DFT results

GeSi9 (I-4) / GFN1-xTB (tight binding) / K0: 82 GPa
S3SeTeZn5 (Imm2) / HSE06 / K0: 65 GPa
LuScSi2O7 (C2) / MACE-MPA-0 (machine-learned potential) / K0: 153 GPa
TiIrZnAl (F-43m) / PET-MAD-S 1.6 (machine-learned potential) / K0: 162 GPa
AlBGaP3 (P3m1) / PBEsol / K0: 100 GPa
Cl6CsNa2Y (R3) / PBEsol / K0: 15 GPa
LiIrSe2 (P-3m1) / MACE-MPA-0 (machine-learned potential) / K0: 45 GPa
LuO8Ta2Y (P2) / HSE06 / K0: 123 GPa
IrNi2RuSi8 (P4/mmm) / PBEsol / K0: 174 GPa
Be2BiLi2P (P4mm) / PBEsol / K0: 50 GPa
ZnCd3As4P4 (P1) / PET-MAD-S 1.6 (machine-learned potential) / K0: 43 GPa
Cu7Zn (Fm-3m) / PBEsol / K0: 160 GPa
AsFSe5 (P1) / r²SCAN+D3(BJ) / K0: 13 GPa
GaHf2Zn (P4/mmm) / PBEsol / K0: 121 GPa
InAlBAs3 (Cm) / PET-MAD-S 1.6 (machine-learned potential) / K0: 76 GPa
F6InRbSn (P1) / PET-MAD-S 1.6 (machine-learned potential) (remark: doubtful) / K0: 20 GPa
CaO6PtRh (P312) / PET-OMat-S (machine-learned potential) / K0: 92 GPa
AlGaO3 (R-3) / PET-OMAD-S (machine-learned potential) / K0: 224 GPa
CuIrZn4 (P4/mmm) / PET-OMAD-S (machine-learned potential) / K0: 104 GPa
AgAuNi2 (Fm-3m) / HSE06 (remark: doubtful: the run may have ended in a false, metastable or unconverged electronic or spin state) / K0: 188 GPa
OsRu3Se8 (R-3) / r²SCAN / K0: 155 GPa
AgAuInNi (I-4m2) / PBEsol / K0: 142 GPa
Ba2C2Te (C2/m) / MACE-MPA-0 (machine-learned potential) (remark: doubtful: it relaxed to a cell whose proportions differ from the given one's by over 8%) / K0: 37 GPa
AsBrMgSr (P4/nmm) / PBEsol / K0: 36 GPa
Au2BiCs4P (Amm2) / PET-MAD-S 1.6 (machine-learned potential) / K0: 16 GPa
SnTe6Ti2 (P-31m) / rVV10 / K0: 32 GPa
CuAu-ordered AlCuSe2 / r²SCAN / K0: 73 GPa [expt.: AlCuSe2 (chalcopyrite, I-42d): bulk modulus = 84 GPa]
Hf2MoPd (Fm-3m) / LDA / K0: 190 GPa
Cs5CuSb2 (R-3m) / PET-OMat-S (machine-learned potential) / K0: 12 GPa
CoIr2Ni (C2/m) / MACE-MPA-0 (machine-learned potential) / K0: 294 GPa
GaPtScY (Amm2) / PBEsol / K0: 90 GPa
HfMgPtZn (F-43m) / HSE12s / K0: 129 GPa